Calculated properties

| Crystal | Space group | Functional | Cohesive energy [eV/atom] |
|---|---|---|---|
| full-Heusler Sr2AuBi | - | AFQMC | 3.260 |
| CuAgSi2N2O2 | Pm, #6 | AFQMC | 5.243 |
| NaInGeO4 | I-4, #82 | AFQMC | 4.530 |
| CaMgC4 | Cmmm | AFQMC | 5.517 |
| LiS (lithium sulfide) | P-1, #2 | AFQMC | 3.444 |
| ordered Cs2S0.5Se0.5 | R-3m, #166 | AFQMC | 2.665 |
| CaCu2Se2 | P-3m1 | AFQMC | 3.781 |
| Ba3Sb2 (barium antimonide) | P-3m1, #164 | AFQMC | 3.417 |